First-principles data

CsKS2 (P-62m) was studied in r2SCAN, where its mixing enthalpy with respect to P-62m KS and P-62m CsS equals 13.33 meV per atom.

Co2CuAs2O8 (P-1) was studied in r2SCAN, where its electron band mass equals 2.65 mₑ.

Within HSE06, the SnIn2Ni6Sb(11-20) surface (P-6m2) (6.2 Å film) is found to have a calculated band gap of 0.00 eV.

Within HSE06, the ordered Ga0.6Al0.4P(100) surface (C2) (12.9 Å film) is found to have a calculated lowest direct band-gap energy E_dir of 1.996 eV.

Within r2SCAN, the AlOsMoLi(110) surface (F-43m) (10.6 Å film) is found to have a work function φ of 4.09 eV.

Within r2SCAN, N replacing O (N_O) (next to 2 As and 1 Ru) in RuAsO4 (I4_1md) (1 in 16) is found to have a unit cell dimension a of 6.331 angstrom, a c-axis lattice parameter of 6.002 angstrom, an average nearest-neighbor distance at the 3-coordinate dopant site of 1.898 angstrom and a volumetric strain based on volume per atom of -0.640 %.

Within vdW-DF, Nb3S4 (P-3m1) is found to have a DOS near EF (about ±0.2 eV) of 0.340 states/eV per atom.

V3NbSr5O15 (P3m1) was studied in HSE06, where its cell volume per atom equals 12.2 Å³ per atom.

Within r2SCAN, La2MnRh4B4 (C2/m) is found to have a cell volume per atom of 14.2 Å³ per atom.

A neutral Zn-on-Be antisite in BeZnSe2 (Pmc21) (32-atom cell) was studied in HSE06, where its calculated largest energy gap near the Fermi level equals 3.385 eV and its calculated energy separation between the highest filled and lowest empty states equals 3.385 eV.

Within PBEsol, CoCu (R-3m) is found to have a unit cell dimension a of 2.475 angstrom, a c-axis lattice parameter of 24.54 angstrom, a crystal density of 9.374 g/cm3, a mean nearest-neighbour distance of 2.431 angstrom and a minimum interatomic distance of 2.387 angstrom.

Within r2SCAN-L, Mo8NbTa2 (C2/m) is found to have a DOS near EF (about ±0.4 eV) of 0.537 states/eV per atom.

A nanosheet of MoSSe (R3m) (1 layer) was studied in rVV10, where its electron band mass equals 0.54 mₑ.

B5N4P (I-4) was studied in PBEsol, where its cell volume per atom equals 6.9 Å³ per atom.

Within PET-OMat-S (machine-learned potential), ZnMg2SSe2 (Cmc2_1) is found to have a cell volume per atom of 24.5 Å³ per atom.

Within PBEsol, Co3MoSi5 (P3m1) is found to have a lowest ω_opt(Γ) (< 0 if imaginary) of 113.2 cm⁻¹.